When the Hf-N pair (Hf_Al–N_O) in theta-aluminum(III) oxide (charge -1, spin 1/2, on the Al site with 6 O at a mean 1.93 Å and the O site with 4 Al at a mean 1.93 Å, about Cs symmetry, nucleus: Hf with 1 N at 2.02 Å and 5 O at 2.04 to 2.29 Å, part of the defect and with the most spin) is calculated with PBEsol on HSE06 geometries (remark: hardly checked against measurements for such a metal; the orbital term is left out, and may be large; the isotropic part lacks core polarization), the ¹⁷⁷Hf Fermi contact hyperfine interaction is 206 MHz and the ¹⁷⁷Hf anisotropic hyperfine parameter b (A∥ = a + 2b) is 9.86 MHz.
When the S-Ta pair (S_O–Ta_Hf) in monoclinic hafnium(IV) oxide (charge 0, spin 1/2, on the O site with 3 Hf at a mean 2.08 Å, about C1 symmetry, nucleus: Hf with 6 O at 2.04 to 2.34 Å and 1 S at 2.38 Å, 4.43 Å from the atom with the most spin) is calculated with hybrid DFT (HSE06) (remark: hardly checked against measurements for such a metal; the isotropic part lacks core polarization), the ¹⁷⁷Hf Fermi contact hyperfine interaction is 21.2 MHz and the ¹⁷⁷Hf anisotropic hyperfine parameter b (A∥ = a + 2b) is 1.12 MHz.